DFT results

## m-HfO2(-111) surface, modified from bare by replacing O with 2 F (10.7 nm⁻²), recoil ejection of HfF5 from the surface, whole-group outward normal kick of HfF5 (shared ligands counted), surface bonds 2 Hf-F + 3 F-Hf, Hf depth 1.89 Å below the highest atom, 1.31 nm² cell at 0 K
r2SCAN results
mean length of its Hf–F bonds with the surface prior to the kick: 2.22 Å
mean length of its F–Hf bonds with the surface prior to the kick: 2.06 Å
mean r(Hf-F) in the group before the kick: 2.03 Å
total Bader charge of the group before recoil: -0.73 e
initial Bader charge of the Hf recoil atom: 2.79 e
mean Bader charge ⟨q_F⟩ of its bonding partners before the recoil: -0.76 e